| Formula | System | Functional | Remark | Result |
|---|---|---|---|---|
| amorphous In-Zn oxide (In:Zn = 1:2) | O atom (bonded to 2 In and 2 Zn; 3.44 Å from the defect) at interstitial H (charge -1; as a hydroxyl; nearest metals In at 2.5 Å, In at 2.6 Å, In at 2.8 Å, In at 2.9 Å and In at 3.3 Å) | LAK on r²SCAN geometries | such values missed their lab check; a learned potential made the glass; metals trap two of the electrons, and in HSE06 such forms are almost never as stable as charge +1; includes a lasting rearrangement of the glass | C_Q(¹⁷O) 2.56 MHz |
| amorphous Ga-Zn oxide (Ga:Zn = 1:2) | O atom (bonded to 4 Zn; 3.19 Å from the defect) at an O vacancy (charge 0; the missing O was bonded to 1 Ga and 2 Zn; nearest metals Zn at 1.3 Å, Ga at 1.6 Å, Zn at 2.2 Å, Zn at 3.4 Å and Ga at 3.4 Å) | DFT (r2SCAN) | such values missed their lab check; a learned potential made the glass | C_Q(¹⁷O) 2.01 MHz; ηQ 0.76 |
| amorphous In-Ga-Zn-O (In:Ga:Zn = 10:1:1) | O atom (bonded to 2 In and 2 Zn; 3.43 Å from the defect) at an O vacancy (charge 0; the missing O was bonded to 4 In; nearest metals In at 1.7 Å, In at 2.0 Å, In at 2.5 Å, In at 2.9 Å and Zn at 3.7 Å) | LAK on r²SCAN geometries | such values missed their lab check; a learned potential made the glass | C_Q(¹⁷O) 1.64 MHz |
| amorphous InZnO_x (In/Zn = 1/1) | O atom (bonded to 4 In; 3.28 Å from the defect) at interstitial H (charge -1; as a hydroxyl; nearest metals In at 2.6 Å, In at 2.7 Å, In at 3.2 Å, In at 3.2 Å and In at 3.4 Å) | LAK on r²SCAN geometries | such values missed their lab check; a learned potential made the glass; it may ionize in a larger cell; metals trap two of the electrons, and in HSE06 such forms are almost never as stable as charge +1 | C_Q(¹⁷O) -2.05 MHz |
| amorphous Ga-Zn oxide (Ga:Zn = 1:1) | O atom (bonded to 2 Ga and 1 Zn; 3.60 Å from the defect) at an O vacancy with one H 2.2 Å away (charge -1; as H on metal; the missing O was bonded to 2 Ga and 2 Zn; the metals nearest to the vacant site are Ga at 1.4 Å, Ga at 1.6 Å, Zn at 2.1 Å, Zn at 2.6 Å and Zn at 2.7 Å) | LAK on r²SCAN geometries | such values missed their lab check; a learned potential made the glass; metals trap two of the electrons | C_Q(¹⁷O) 5.49 MHz |
| amorphous InGaO_x (In/Ga = 1/5) | O atom (bonded to 1 In and 2 Ga; 2.77 Å from the defect) at interstitial H (charge -1; as H on metal; nearest metals Ga at 1.6 Å, Ga at 2.9 Å, In at 3.4 Å, In at 3.4 Å and Ga at 3.5 Å) | LAK on r²SCAN geometries | such values missed their lab check; a learned potential made the glass; usually not the lowest form at this charge | C_Q(¹⁷O) 4.64 MHz |
| amorphous InGaO_x (In/Ga = 1/2) | O atom (bonded to 3 In and 1 Ga at 1.98 to 2.50 Å), no defects, quench #7 | HSE06 on r²SCAN geometries | such values missed their lab check; a learned potential made the glass | C_Q(¹⁷O) 4.14 MHz |
| amorphous In-Ga-Zn oxide (In:Ga:Zn = 1:1:2) | O atom (bonded to 2 In and 2 Zn; 2.46 Å from the defect) at an O vacancy with one H 2.1 Å away (charge -1; as H on metal; the missing O was bonded to 1 Ga and 3 Zn; the metals nearest to the vacant site are Ga at 1.5 Å, Zn at 1.7 Å, Zn at 1.8 Å, Zn at 2.0 Å and Zn at 3.3 Å) | DFT (r2SCAN) | such values missed their lab check; a learned potential made the glass; it may ionize in a larger cell; metals trap two of the electrons, and in HSE06 such forms are almost never as stable as charge +1 | C_Q(¹⁷O) 1.89 MHz; ηQ 0.61 |
| amorphous In-Ga-Zn-O (In:Ga:Zn = 3:1:1) | O atom (bonded to 2 In and 1 Ga at 1.86 to 2.18 Å) (the lower in coupling of 2 such), no defects, quench #5 | DFT (r2SCAN) | such values missed their lab check; a learned potential made the glass | C_Q(¹⁷O) 4.88 MHz; ηQ 0.27 |
| amorphous In-Ga-Zn-O (In:Ga:Zn = 2:3:1) | O atom (bonded to 1 In, 2 Ga and 1 Zn at 1.87 to 2.32 Å), no defects, quench #3 | DFT (r2SCAN) | such values missed their lab check; a learned potential made the glass | C_Q(¹⁷O) 2.62 MHz; ηQ 0.61 |
| amorphous GaZnO_x (Ga/Zn = 5/1) | O atom (bonded to 3 Ga; to 2 Ga and 1 Zn without the defect; 3.83 Å from the defect) at an O vacancy holding one H (charge -1; as H on metal; the missing O was bonded to 2 Ga and 1 Zn; nearest metals Ga at 1.4 Å, Ga at 1.8 Å, Zn at 2.8 Å, Ga at 3.2 Å and Ga at 3.3 Å) | LAK on r²SCAN geometries | such values missed their lab check; a learned potential made the glass; metals trap two of the electrons; the sign means little, as η is near 1 | C_Q(¹⁷O) 4.76 MHz |
| amorphous In-Ga oxide (In:Ga = 2:1) | O atom (neighbours Ga at 1.81 Å (which has 4 O), Ga at 1.90 Å (4 O), In at 2.13 Å (6 O); 3.4 Å from the defect) at an O vacancy (charge 0; the missing O was bonded to 1 In and 2 Ga; nearest metals In at 1.5 Å, Ga at 1.9 Å, In at 3.2 Å, Ga at 3.2 Å and Ga at 3.4 Å) | LAK on r²SCAN geometries | such values missed their lab check; a learned potential made the glass; includes a lasting rearrangement of the glass | C_Q(¹⁷O) 5.04 MHz; ηQ 0.65 |
| amorphous In-Zn oxide (In:Zn = 2:1) | O atom (neighbours In at 2.07 Å (which has 5 O), In at 2.10 Å (5 O), In at 2.13 Å (5 O); 2.63 Å from the defect) at an O vacancy (charge 0; the missing O was bonded to 3 In and 1 Zn; nearest metals In at 1.6 Å, In at 2.1 Å, In at 2.4 Å, Zn at 2.7 Å and In at 3.7 Å) | LAK on r²SCAN geometries | such values missed their lab check; a learned potential made the glass; it may ionize in a larger cell | C_Q(¹⁷O) 4.15 MHz; ηQ 0.42 |
| amorphous In-Ga-Zn oxide (In:Ga:Zn = 1:1:4) | O atom (bonded to 1 Ga and 3 Zn; 2.84 Å from the defect) at an O vacancy with one H 2.1 Å away (charge -1; as H on metal; the missing O was bonded to 1 Ga and 2 Zn; the metals nearest to the vacant site are Ga at 1.5 Å, Zn at 1.6 Å, Zn at 1.9 Å, Ga at 3.3 Å and Zn at 3.4 Å) | DFT (r2SCAN) | such values missed their lab check; a learned potential made the glass; it may ionize in a larger cell; metals trap two of the electrons, and in HSE06 such forms are almost never as stable as charge +1 | C_Q(¹⁷O) 1.82 MHz; ηQ 0.27 |
| amorphous In-Ga-Zn-O (In:Ga:Zn = 2:1:2) | O atom (bonded to 2 In, 1 Ga and 1 Zn; 2.34 Å from the defect) at interstitial H (charge +1; as a hydroxyl; nearest metals Zn at 2.3 Å, Ga at 2.5 Å, Zn at 2.5 Å, In at 2.7 Å and Ga at 2.9 Å) | HSE06 on r²SCAN geometries | such values missed their lab check; a learned potential made the glass | C_Q(¹⁷O) 2.38 MHz |
| a-In₂O₃ | O atom (bonded to 4 In; 2.52 Å from the defect) at an O vacancy holding one H (charge -1; as H on metal; the missing O was bonded to 4 In; nearest metals In at 1.9 Å, In at 2.2 Å, In at 2.4 Å, In at 2.4 Å and In at 3.4 Å) | HSE06 on r²SCAN geometries | such values missed their lab check; a learned potential made the glass; it may ionize in a larger cell; metals trap two of the electrons, and in HSE06 such forms are almost never as stable as charge +1; includes a lasting rearrangement of the glass | C_Q(¹⁷O) 2.63 MHz |